r²SCAN run on Bi1 Cs1 I6 In1 Rb1 [R3] (remark: doubtful) finished: energy relative to the composition-weighted average of Cs₂InBiI₆ and Rb₂InBiI₆ in their R3 forms = 2.269 meV atom⁻¹